{"formula": "ZnInGaO4", "sg": "R3m", "case": "Na on In's site, ordered model, neutral, 1e20 defects/cm³", "xc": "HSE06 (partly with r2SCAN force constants) + T-matrix and Boltzmann transport", "remark": "the same calculation in r2SCAN missed its lab check; the real, disordered material conducts heat much less well", "average inverse relaxation time for phonon-defect scattering at 0.5 THz [ns⁻¹]": 0.12, "average inverse relaxation time for phonon-defect scattering at 1 THz [ns⁻¹]": 2.2, "average inverse relaxation time for phonon-defect scattering at 1.5 THz [ns⁻¹]": 14, "average inverse relaxation time for phonon-defect scattering at 2 THz [ns⁻¹]": 35, "average inverse relaxation time for phonon-defect scattering at 3 THz [ns⁻¹]": 80, "average inverse relaxation time for phonon-defect scattering at 4 THz [ns⁻¹]": 110}